Simulation summary

AgNa₄I₅ (Immm) by DFT-PBEsol => volume per atom 31.4 Å³ per atom
BiIn₂Ni₄Ti₄Sb (I4̄) by DFT-r2SCAN => volume per atom 17.5 Å³ per atom
ordered Hf₀.₅Zr₀.₅SeTe (Cm), +3% equibiaxial strain in (100), other strain components zero by r2SCAN+D3(BJ) => energy relative to the unstrained structure 17.00 meV/atom, mean in-plane stress (negative in compression) 3.143 GPa
HgAsAlSeTe3 (P1) by DFT-HSE06 => E_form -0.27 eV atom⁻¹
HfTe (I4₁md) by vdW-DF3-opt1 => volume per atom 23.3 Å³ per atom
CuAuV₂ (P4mm) by DFT-r2SCAN => ab-plane ρ × λ 7.063 10⁻¹⁶ Ω m², out-of-plane (c-axis) ρλ product 12.30 10⁻¹⁶ Ω m²
L10 PdNi (P4/mmm) by r2SCAN+SOC => net magnetization 0.60 μB/atom
Ga₂InBAs₄ (R3m), biaxial ε_∥ = -0.8%, (0001) plane by DFT-PBEsol => lowest optical-branch frequency at the BZ center (negative for an imaginary mode) 38.69 1/cm